| Crystal | Symmetry | Case | Functional | Remark | Result |
|---|---|---|---|---|---|
| Mg2HfGa | P4/mmm, #123 | - | MACE-MPA-0 (machine-learned potential) | without LO-TO splitting | top optical phonon 273 cm-1 |
| Pt3Ni4Sn | C2/m, #12 | - | DFT-HSE06 | doubtful: it includes the strain energy of another functional's geometry | energy of formation -0.14 eV/atom |
| TiSe2 | Pa-3, #205 | - | GFN1-xTB (tight binding) | - | density of states within about 0.4 eV of the Fermi level 2.384 states/eV per atom; shear modulus (Hill average) 39.26 GPa; Young's modulus (Hill average) 100.5 GPa; Poisson's ratio (Hill average) 0.279; longitudinal speed of sound in a polycrystal 4.636 km/s; transverse speed of sound in a polycrystal 2.565 km/s |
| Bi3NbO7 | C222_1, #20 | +1.6% (010) biaxial strain | DFT-r2SCAN | - | lattice constant a 8.011 Å; lattice constant b 10.76 Å; lattice constant c 7.736 Å; density 8.283 g/cm³; mean distance to the nearest neighbour 2.133 Å; shortest distance from O to its first shell of neighbours 1.904 Å |
| Mg2Cd5Te7 | R3m, #160 | - | PET-OMat-S+D3(BJ) (machine-learned potential) | - | volume 34.2 Å³/atom |
| Ca2AgSbS4 | Imma | Imma order with 62% unlike pairs | MACE-MPA-0 (machine-learned potential) | - | bulk modulus 63 GPa |
| TaNi2Si2 | I4/mmm, #139 | - | DFT-PBEsol | - | volume 12.6 Å³/atom |
| V4InAlC2 | P-6m2 | at 3 GPa | SCAN | - | density of states within about 0.2 eV of the Fermi level 0.598 states/eV per atom |